Q: What does HSE06 with spin-orbit coupling give for Bi2Li3Y [P-3m1]?
A: The Eg(HSE06) − Eg(HSE06+SOC) is 0.00 eV and the HSE06 band gap without SOC is 0.00 eV.

Task: estimate the HSE06 with spin-orbit coupling result for Hg2SnSiAs4 [I-4].
Answer: Eg(HSE06) − Eg(HSE06+SOC) 0.00 eV

Task: estimate the HSE06 with spin-orbit coupling result for NaCl-type scandium antimonide.
Answer: Eg(HSE06) − Eg(HSE06+SOC) 0.00 eV and HSE06 band gap without SOC 0.00 eV

Q: What does HSE06 with spin-orbit coupling give for Bi2In2La [Cmcm]?
A: The Eg(HSE06) − Eg(HSE06+SOC) is 0.00 eV.